Task: estimate the HSE06 on r2SCAN geometries result for an In atom (neighbours O at 2.12, 2.14, 2.15, 2.16, 2.25 and 2.29 Å; nearest metal Ga at 3.17 Å; 4.9 Å from the defect) at an O vacancy holding one H (charge 0; as H on metal; the missing O was bonded to 2 In and 1 Zn; nearest metals In at 1.9 Å, In at 2.1 Å, Zn at 2.1 Å, Ga at 3.3 Å and Zn at 3.4 Å) in amorphous InGaZnO4 generated with a cooling rate of 3 K/ps (remark: a learned potential made the glass; it may ionize in a larger cell; this form is never the stable one in HSE06).
Answer: integrated s spin density within the atom's PAW sphere 0.008 electrons, p-electron spin moment of the atom within its PAW sphere 0.004 electrons and net spin of d character in the atom's projector augmented-wave sphere 0.001 electrons

Q: What does LAK on r2SCAN geometries give for an In atom (neighbours O at 2.12, 2.14, 2.17, 2.23, 2.23 and 2.43 Å; nearest metal Ga at 3.13 Å; 4.7 Å from the defect) at an O vacancy (charge +1; the missing O was bonded to 2 In and 1 Ga; nearest metals Ga at 1.8 Å, In at 2.1 Å, In at 2.3 Å, In at 3.2 Å and Ga at 3.3 Å) in amorphous In-Ga oxide (In:Ga = 2:1) (remark: a learned potential made the glass; the structure isn't a minimum in HSE06; it may ionize in a larger cell; this form is never the stable one in HSE06)?
A: The integrated s spin density within the atom's PAW sphere is 0.005 electrons, the p-electron spin moment of the atom within its PAW sphere is 0.001 electrons and the net spin of d character in the atom's projector augmented-wave sphere is 0.000 electrons.

Q: What does LAK on r2SCAN geometries give for a Ga atom (neighbours O at 1.87, 1.89, 1.93, 1.99 and 2.01 Å; nearest metal Zn at 2.80 Å; 3.84 Å from the defect) at an O vacancy holding one H (charge 0; as H on metal; the missing O was bonded to 2 Ga and 1 Zn; nearest metals Ga at 1.7 Å, Zn at 2.0 Å, Ga at 2.3 Å, Zn at 3.2 Å and Ga at 3.3 Å) in amorphous InGaZnO_x (In/Ga/Zn molar ratio 1/3/6) (remark: a learned potential made the glass; this form is never the stable one in HSE06)?
A: The integrated s spin density within the atom's PAW sphere is 0.004 electrons, the p-electron spin moment of the atom within its PAW sphere is 0.004 electrons and the net spin of d character in the atom's projector augmented-wave sphere is 0.001 electrons.

Task: estimate the r²SCAN result for an O atom (neighbours Ga at 1.86 Å (which has 3 O), Ga at 1.88 Å (4 O), Zn at 1.96 Å (4 O); 2.74 Å from the defect) at an O vacancy with one H 3.6 Å away (charge 0; as H on metal; the missing O was bonded to 1 Ga and 3 Zn; the metals nearest to the vacant site are Zn at 1.4 Å, Ga at 1.8 Å, Ga at 3.2 Å, Zn at 3.4 Å and Ga at 3.6 Å) in amorphous InGaZnO_x (In/Ga/Zn molar ratio 1/3/2) (remark: a learned potential made the glass; this form is never the stable one in HSE06).
Answer: integrated s spin density within the atom's PAW sphere 0.006 electrons and p-electron spin moment of the atom within its PAW sphere 0.051 electrons

Q: What does HSE06 on r2SCAN geometries give for a Zn atom (neighbours O at 1.92, 1.95, 2.05 and 2.15 Å; nearest metal Ga at 2.95 Å; 5.34 Å from the defect) at an O vacancy holding one H (charge 0; as H on metal; the missing O was bonded to 3 Ga; nearest metals Ga at 2.2 Å, Ga at 2.3 Å, Ga at 2.4 Å, Ga at 2.7 Å and Zn at 3.0 Å) in Ga-Zn-O in the amorphous phase (Ga:Zn at. ratio 2:1) (remark: a learned potential made the glass; this form is never the stable one in HSE06)?
A: The integrated s spin density within the atom's PAW sphere is 0.001 electrons, the p-electron spin moment of the atom within its PAW sphere is 0.000 electrons and the net spin of d character in the atom's projector augmented-wave sphere is 0.000 electrons.

Task: estimate the LAK on r2SCAN geometries result for a Ga atom (neighbours O at 1.82, 1.83, 1.86 and 1.89 Å; nearest metal Ga at 2.90 Å; 4.24 Å from the defect) at an O vacancy with one H 2.5 Å away (charge 0; as H on metal; the missing O was bonded to 2 Ga and 1 Zn; the metals nearest to the vacant site are Ga at 1.7 Å, Ga at 1.8 Å, Zn at 2.4 Å, Ga at 2.9 Å and Ga at 3.1 Å) in Ga-Zn-O in the amorphous phase (Ga:Zn at. ratio 5:1) (remark: a learned potential made the glass; this form is never the stable one in HSE06).
Answer: integrated s spin density within the atom's PAW sphere 0.001 electrons, p-electron spin moment of the atom within its PAW sphere 0.002 electrons and net spin of d character in the atom's projector augmented-wave sphere 0.001 electrons

Task: estimate the LAK on r2SCAN geometries result for an O atom (neighbours Ga at 1.87 Å (which has 4 O), In at 2.09 Å (4 O), In at 2.15 Å (5 O); 2.56 Å from the defect) at an O vacancy with one H 3.0 Å away (charge 0; as H on metal; the missing O was bonded to 2 In, 1 Ga and 1 Zn; the metals nearest to the vacant site are In at 1.9 Å, In at 2.0 Å, In at 2.6 Å, In at 2.9 Å and In at 3.4 Å) in amorphous InGaZnO_x (In/Ga/Zn molar ratio 2/3/1) (remark: a learned potential made the glass; the structure isn't a minimum in HSE06; this form is never the stable one in HSE06).
Answer: integrated s spin density within the atom's PAW sphere 0.007 electrons and p-electron spin moment of the atom within its PAW sphere 0.074 electrons

Task: estimate the HSE06 on r2SCAN geometries result for an O atom (neighbours Ga at 1.86 Å (which has 4 O), Ga at 1.89 Å (3 O), Zn at 1.91 Å (4 O); 3.02 Å from the defect) at an O vacancy holding one H (charge 0; as H on metal; the missing O was bonded to 1 In, 1 Ga and 1 Zn; nearest metals In at 2.0 Å, Zn at 2.2 Å, Ga at 2.4 Å, Zn at 3.1 Å and Zn at 3.2 Å) in amorphous InGaZnO_x (In/Ga/Zn molar ratio 1/1/2) (remark: a learned potential made the glass; it may ionize in a larger cell; this form is never the stable one in HSE06).
Answer: integrated s spin density within the atom's PAW sphere 0.006 electrons and p-electron spin moment of the atom within its PAW sphere 0.033 electrons

Task: estimate the r²SCAN result for an In atom (neighbours O at 2.03, 2.13, 2.14, 2.17 and 2.23 Å; nearest metal Ga at 3.10 Å; 4.31 Å from the defect) at an O vacancy with one H 3.2 Å away (charge 0; as H on metal; the missing O was bonded to 2 Ga and 1 Zn; the metals nearest to the vacant site are Ga at 1.8 Å, In at 1.9 Å, Zn at 1.9 Å, Ga at 3.2 Å and Ga at 3.3 Å) in amorphous InGaZnO_x (In/Ga/Zn molar ratio 2/1/1) (remark: a learned potential made the glass; this form is never the stable one in HSE06).
Answer: integrated s spin density within the atom's PAW sphere 0.002 electrons, p-electron spin moment of the atom within its PAW sphere 0.001 electrons and net spin of d character in the atom's projector augmented-wave sphere 0.000 electrons

Task: estimate the HSE06 on r2SCAN geometries result for an O atom (neighbours Ga at 1.83 Å (which has 3 O), In at 2.10 Å (6 O), In at 2.45 Å (6 O); 2.99 Å from the defect) at an O vacancy (charge +1; the missing O was bonded to 1 In and 2 Ga; nearest metals Ga at 1.6 Å, In at 2.1 Å, Ga at 2.8 Å, In at 3.4 Å and Ga at 3.5 Å) in In-Ga-O in the amorphous phase (In:Ga at. ratio 1:1) (remark: a learned potential made the glass).
Answer: integrated s spin density within the atom's PAW sphere 0.004 electrons and p-electron spin moment of the atom within its PAW sphere 0.078 electrons

Q: What does r²SCAN give for a Ga atom (neighbours O at 1.84, 1.85 and 1.85 Å; nearest metal Ga at 3.06 Å; 1.69 Å from the defect) with the most spin in its sphere at an O vacancy with one H 4.3 Å away (charge 0; as H on metal; the missing O was bonded to 3 Ga; the metals nearest to the vacant site are Ga at 1.7 Å, Zn at 2.0 Å, In at 2.1 Å, Ga at 3.1 Å and Zn at 3.4 Å) in amorphous In-Ga-Zn oxide (In:Ga:Zn = 1:4:1) (remark: a learned potential made the glass; this form is never the stable one in HSE06)?
A: The integrated s spin density within the atom's PAW sphere is 0.094 electrons, the p-electron spin moment of the atom within its PAW sphere is 0.107 electrons and the net spin of d character in the atom's projector augmented-wave sphere is 0.007 electrons.

Task: estimate the LAK on r2SCAN geometries result for a Ga atom (neighbours O at 1.84, 1.85 and 1.92 Å; nearest metal In at 2.98 Å; 1.63 Å from the defect) with the most spin in its sphere at an O vacancy with one H 2.9 Å away (charge 0; as H on metal; the missing O was bonded to 2 In, 1 Ga and 1 Zn; the metals nearest to the vacant site are Ga at 1.6 Å, In at 2.2 Å, In at 2.3 Å, Zn at 2.4 Å and Ga at 3.2 Å) in amorphous In-Ga-Zn oxide (In:Ga:Zn = 3:1:1) (remark: a learned potential made the glass; the structure isn't a minimum in HSE06; it may ionize in a larger cell; this form is never the stable one in HSE06).
Answer: integrated s spin density within the atom's PAW sphere 0.134 electrons, p-electron spin moment of the atom within its PAW sphere 0.117 electrons and net spin of d character in the atom's projector augmented-wave sphere -0.001 electrons

Q: What does LAK on r2SCAN geometries give for an In atom (neighbours O at 2.00, 2.11, 2.23 and 2.38 Å; H at 2.08 Å; nearest metal Zn at 2.88 Å; 2.03 Å from the defect) at an O vacancy holding one H (charge 0; as H on metal; the missing O was bonded to 3 In; nearest metals In at 2.0 Å, In at 2.0 Å, In at 2.3 Å, Zn at 2.8 Å and Zn at 3.0 Å) in amorphous InGaZnO_x (In/Ga/Zn molar ratio 4/2/3) (remark: a learned potential made the glass; it may ionize in a larger cell; this form is never the stable one in HSE06)?
A: The integrated s spin density within the atom's PAW sphere is 0.007 electrons, the p-electron spin moment of the atom within its PAW sphere is 0.023 electrons and the net spin of d character in the atom's projector augmented-wave sphere is 0.014 electrons.

Q: What does HSE06 on r2SCAN geometries give for a Zn atom (neighbours O at 1.85, 1.87 and 2.04 Å; nearest metal Zn at 2.87 Å; 2.71 Å from the defect) at an O vacancy holding one H (charge 0; as H on metal; the missing O was bonded to 4 Zn; nearest metals Zn at 1.9 Å, Zn at 2.1 Å, Zn at 2.1 Å, Zn at 2.7 Å and Zn at 3.3 Å) in amorphous In-Zn oxide (In:Zn = 1:3) (remark: a learned potential made the glass; the structure isn't a minimum in HSE06; it may ionize in a larger cell; this form is never the stable one in HSE06)?
A: The integrated s spin density within the atom's PAW sphere is 0.026 electrons, the p-electron spin moment of the atom within its PAW sphere is 0.036 electrons and the net spin of d character in the atom's projector augmented-wave sphere is 0.012 electrons.

Task: estimate the LAK on r2SCAN geometries result for an In atom (neighbours O at 2.13, 2.13, 2.13, 2.14, 2.25 and 2.35 Å; nearest metal Ga at 3.15 Å; 4.86 Å from the defect) at an O vacancy holding one H (charge 0; as H on metal; the missing O was bonded to 1 In and 2 Ga; nearest metals Ga at 1.7 Å, In at 1.9 Å, Ga at 2.3 Å, Ga at 3.3 Å and In at 3.4 Å) in amorphous In-Ga oxide (In:Ga = 1:5) (remark: a learned potential made the glass; this form is never the stable one in HSE06).
Answer: integrated s spin density within the atom's PAW sphere 0.003 electrons, p-electron spin moment of the atom within its PAW sphere 0.002 electrons and net spin of d character in the atom's projector augmented-wave sphere 0.001 electrons

Q: What does HSE06 on r2SCAN geometries give for an O atom (neighbours Ga at 1.89 Å (which has 5 O), Ga at 1.90 Å (3 O), Zn at 1.95 Å (4 O); 2.78 Å from the defect) at an O vacancy (charge +1; the missing O was bonded to 1 Ga and 2 Zn; nearest metals Ga at 1.6 Å, Zn at 1.9 Å, Zn at 2.1 Å, Ga at 2.9 Å and Zn at 3.4 Å) in Ga-Zn-O in the amorphous phase (Ga:Zn at. ratio 1:2) (remark: a learned potential made the glass; this form is never the stable one in HSE06)?
A: The integrated s spin density within the atom's PAW sphere is 0.007 electrons and the p-electron spin moment of the atom within its PAW sphere is 0.047 electrons.